{"formula": "TaSeTe", "sg": "P6̄m2", "xc": "r2SCAN", "remark": "doubtful", "near-Fermi-level density of states (DOS, window half-width ≈ 0.4 eV) [states/eV per atom]": 0.720}
{"formula": "Ta₆CN₂", "sg": "P312", "xc": "PBE", "near-Fermi-level density of states (DOS, window half-width ≈ 0.4 eV) [states/eV per atom]": 0.304}
{"formula": "Sc3BTl", "sg": "Pm-3m", "xc": "r2SCAN", "remark": "doubtful", "near-Fermi-level density of states (DOS, window half-width ≈ 0.4 eV) [states/eV per atom]": 0.676}
{"formula": "ordered TaSi₀.₅Ge₀.₅", "sg": "Pmm2", "case": "neutral Ta_Ge, supercell of 32 atoms", "xc": "PBEsol", "near-Fermi-level density of states (DOS, window half-width ≈ 0.4 eV) [states/eV per atom]": 0.440}
{"formula": "ThAgPO", "sg": "P4/nmm", "xc": "AM05", "near-Fermi-level density of states (DOS, window half-width ≈ 0.4 eV) [states/eV per atom]": 0.034}
{"formula": "ordered In₀.₅Ga₀.₅Sn₂P", "sg": "P6̄m2", "xc": "LDA", "near-Fermi-level density of states (DOS, window half-width ≈ 0.4 eV) [states/eV per atom]": 0.432}
{"formula": "SnSi₂Ge₃", "sg": "P3m1", "case": "neutral Oᵢ, supercell of 24 atoms", "xc": "LDA", "near-Fermi-level density of states (DOS, window half-width ≈ 0.4 eV) [states/eV per atom]": 0.078}
{"formula": "LiCa", "sg": "P4/mmm", "xc": "r2SCAN", "near-Fermi-level density of states (DOS, window half-width ≈ 0.4 eV) [states/eV per atom]": 0.825, "ħω_p (directional average) [eV]": 5.742, "intraband plasma frequency ωp (E ∥ ab) [eV]": 5.740, "c-axis Drude plasma frequency [eV]": 5.745, "⟨ρλ⟩ (orientational average) [10⁻¹⁶ Ω m²]": 10.97, "basal-plane resistivity scaling figure of merit (ρ0λ) [10⁻¹⁶ Ω m²]": 10.98}
{"formula": "CoAgAl₂", "sg": "P4/mmm", "case": "neutral Al_Co, -2.4% biaxial epitaxial strain on (001) (ordered-phase indexing), 32-atom simulation cell", "xc": "revPBE", "near-Fermi-level density of states (DOS, window half-width ≈ 0.4 eV) [states/eV per atom]": 0.379, "near-EF spin polarization [%]": 0.76, "largest single-site spin moment (m_max) [μB]": 0.333}
{"formula": "RuNi", "sg": "R-3m", "case": "neutral Ni vacancy, 32-atom cell", "xc": "PBEsol", "near-Fermi-level density of states (DOS, window half-width ≈ 0.4 eV) [states/eV per atom]": 1.394}
{"formula": "Hf4C3N", "sg": "Pm-3m", "xc": "PW91", "near-Fermi-level density of states (DOS, window half-width ≈ 0.4 eV) [states/eV per atom]": 0.194}
{"formula": "TiTaSi2", "sg": "P-6m2", "case": "neutral Ta vacancy, 36-atom cell", "xc": "PBE", "near-Fermi-level density of states (DOS, window half-width ≈ 0.4 eV) [states/eV per atom]": 0.567}
{"formula": "MoCoSi", "sg": "F4̄3m", "xc": "revPBE", "remark": "doubtful", "near-Fermi-level density of states (DOS, window half-width ≈ 0.4 eV) [states/eV per atom]": 1.087, "near-EF spin polarization [%]": 15.20}
{"formula": "Fe₅Rh₄Co", "sg": "P4/m", "case": "Pt_Fe (8-fold site), x_Pt = 10%", "xc": "PBE", "remark": "doubtful: the average over energy may be far from the value at the Fermi level itself, and can even change the other way", "near-Fermi-level density of states (DOS, window half-width ≈ 0.4 eV) [states/eV per atom]": 0.955, "near-EF spin polarization [%]": -42.82}
{"formula": "Be₂YN₂Br", "sg": "P6̄m2", "case": "neutral V_Y, supercell of 24 atoms", "xc": "PBE", "remark": "doubtful", "near-Fermi-level density of states (DOS, window half-width ≈ 0.4 eV) [states/eV per atom]": 0.363}
{"formula": "Ni₃Zn", "sg": "Pm3̄m", "case": "Cu_Zn, x_Cu = 25%", "xc": "AM05", "near-Fermi-level density of states (DOS, window half-width ≈ 0.4 eV) [states/eV per atom]": 1.283, "near-EF spin polarization [%]": -37.52, "total magnetization of the cell [μB]": 5.043, "largest single-site spin moment (m_max) [μB]": 0.440}
{"formula": "VW₂NbS₈", "sg": "Pmm2", "xc": "revTPSS", "remark": "doubtful: the average over energy may be far from the value at the Fermi level itself, and can even change the other way", "near-Fermi-level density of states (DOS, window half-width ≈ 0.4 eV) [states/eV per atom]": 0.424}
{"formula": "tungsten mononitride", "sg": "P3m1", "case": "O_N, +1.2% (0001) epitaxial strain, dopant fraction 1/18", "xc": "AM05", "near-Fermi-level density of states (DOS, window half-width ≈ 0.4 eV) [states/eV per atom]": 0.463}
{"formula": "TiZr₂N₃", "sg": "P3̄m1", "xc": "PBEsol", "near-Fermi-level density of states (DOS, window half-width ≈ 0.4 eV) [states/eV per atom]": 0.359}
{"formula": "Mg₃Sc", "sg": "Pm3̄m", "xc": "r²SCAN+SOC", "near-Fermi-level density of states (DOS, window half-width ≈ 0.4 eV) [states/eV per atom]": 0.794}
{"formula": "ordered NiSn₀.₁₂₅Ge₀.₁₂₅Si₀.₇₅", "sg": "Amm2", "xc": "r2SCAN", "near-Fermi-level density of states (DOS, window half-width ≈ 0.4 eV) [states/eV per atom]": 0.295, "mixing enthalpy with respect to Pmm2 Ni₄GeSi₃ and Pmm2 Ni₄SnSi₃ [meV atom⁻¹]": 4.390}
{"formula": "LaYRh6B2", "sg": "P4/mmm", "xc": "LDA", "remark": "doubtful", "near-Fermi-level density of states (DOS, window half-width ≈ 0.4 eV) [states/eV per atom]": 0.534}
{"formula": "NiAs-type nickel monotelluride", "case": "neutral Bᵢ, +0.5% biaxial strain in the (0001) plane, 32-atom supercell", "xc": "optB86b-vdW", "near-Fermi-level density of states (DOS, window half-width ≈ 0.4 eV) [states/eV per atom]": 0.596}
{"formula": "θ-tantalum(III) nitride", "case": "neutral V_Ta, supercell of 36 atoms", "xc": "LDA", "near-Fermi-level density of states (DOS, window half-width ≈ 0.4 eV) [states/eV per atom]": 0.194}
{"formula": "Ta₃CN₂", "sg": "R32", "case": "Mo_Ta, 1 out of 12", "xc": "r2SCAN", "near-Fermi-level density of states (DOS, window half-width ≈ 0.4 eV) [states/eV per atom]": 0.382}
{"formula": "ordered W₀.₈Mo₀.₂N", "sg": "Amm2", "case": "S_N (site 3 of 5), x_S = 20%", "xc": "r2SCAN", "near-Fermi-level density of states (DOS, window half-width ≈ 0.4 eV) [states/eV per atom]": 0.476}
{"formula": "Zr₂Ga", "sg": "I4/mcm", "case": "Ge_Ga, x_Ge = 25%", "xc": "PBEsol", "near-Fermi-level density of states (DOS, window half-width ≈ 0.4 eV) [states/eV per atom]": 0.865}
{"formula": "TaW2ReSe8", "sg": "Pmm2", "case": "V substituting for W (site 1 of 2), 1 in 4", "xc": "PBE+D3(BJ)", "near-Fermi-level density of states (DOS, window half-width ≈ 0.4 eV) [states/eV per atom]": 0.426, "near-EF spin polarization [%]": 2.42, "total magnetization of the cell [μB]": 0.278, "largest single-site spin moment (m_max) [μB]": 0.142}
{"formula": "Sc₂TiN₃", "sg": "Immm", "xc": "BLYP", "near-Fermi-level density of states (DOS, window half-width ≈ 0.4 eV) [states/eV per atom]": 0.249}
{"formula": "TaWTe₄", "sg": "P6̄m2", "case": "Br_Te (next to 3 W), 6.25% Br doping, -3% biaxial strain in the (0001) plane", "xc": "LDA", "remark": "doubtful: the cells may differ in a second way, such as a distortion that only some of them made, so their differences needn't come from the stated change", "near-Fermi-level density of states (DOS, window half-width ≈ 0.4 eV) [states/eV per atom]": 0.456}
{"formula": "1T-platinum(IV) selenide", "xc": "LDA", "near-Fermi-level density of states (DOS, window half-width ≈ 0.4 eV) [states/eV per atom]": 0.279}
{"formula": "La₃Pt₃Bi₄", "sg": "I4̄3d", "case": "neutral Pt_Bi, supercell of 40 atoms", "xc": "optB88-vdW", "near-Fermi-level density of states (DOS, window half-width ≈ 0.4 eV) [states/eV per atom]": 0.742}